Computed values

Calculations on the gas-phase reaction Ru(C2H5)Cp(CO)2 + SiCl(OSiH3)3 → RuCpCl(CO)2 + Si(OSiH3)3(CH2CH3) (second reactant: a molecular model of a chloride; surface modeled: silica) with transition-state theory with Eckart tunneling on PW6B95-D3(BJ)//ωB97X-D3(BJ) (remark: not checked against measurements) yield a log10 k at 100 °C (high-pressure limit, k in cm³ molecule⁻¹ s⁻¹) of -40.0, a log10 k at 200 °C (high-pressure limit, k in cm³ molecule⁻¹ s⁻¹) of -35.2, a log10 k at 300 °C (high-pressure limit, k in cm³ molecule⁻¹ s⁻¹) of -32.1 and a log10 k at 400 °C (high-pressure limit, k in cm³ molecule⁻¹ s⁻¹) of -29.8.